Simulation summary

DFT (PBEsol) run on strontium rhodium cobalt silicide Sr2RhCoSi2 (P-4m2, No. 115) finished: electronic density of states near the Fermi level (within about 0.2 eV) = 0.524 states/eV per atom
DFT (PBEsol) run on Zr3ZnIn2 (P4/mmm) finished: electronic density of states near the Fermi level (within about 0.2 eV) = 0.723 states/eV per atom, VRH shear modulus G = 51.19 GPa, Young's modulus (Voigt–Reuss–Hill average) = 132.4 GPa, c11 = 159.4 GPa, c12 = 73.77 GPa, c13 = 85.49 GPa
DFT (PBEsol) run on copper chloride CuCl2, 2D sheet, in-plane uniaxial ε = +1.2%, ⊥ shortest lattice translation (remark: doubtful: a missing or small moment may come from starting with too little spin, or none) finished: electronic density of states near the Fermi level (within about 0.2 eV) = 1.053 states/eV per atom
DFT (PBEsol) run on tantalum molybdenum nitride Ta3MoN2 (P3m1, No. 156), biaxially strained by +3% in the (0001) plane, cell otherwise fixed finished: electronic density of states near the Fermi level (within about 0.2 eV) = 0.515 states/eV per atom, E(ε) − E(0) = 39.56 meV per atom, half-trace of the in-plane stress tensor (compression negative) = 15.56 GPa